Compound & Symmetry & Method & Bulk modulus B0 [GPa] \\
\hline
PbTiSnO6 & P42nm & r2SCAN+rVV10 & 199 \\